Calculated properties

formula & space group & functional & result \\
\hline
Mg4ZnGa & P4/mmm & SevenNet-0 (machine-learned potential) & arithmetic mean of the Voigt and Reuss shear moduli 8.25 GPa; Hill-averaged Young's modulus 23.24 GPa; C$_{11}$ 51.18 GPa; C$_{12}$ 39.03 GPa; C$_{13}$ 40.32 GPa; C$_{33}$ 42.67 GPa \\
HgCd$_{5}$S$_{3}$Se$_{3}$ & P3m1 & DFT (PBEsol) & arithmetic mean of the Voigt and Reuss shear moduli 16.19 GPa; Hill-averaged Young's modulus 44.31 GPa; C$_{11}$ 83.17 GPa; C$_{12}$ 44.96 GPa; C$_{13}$ 39.89 GPa \\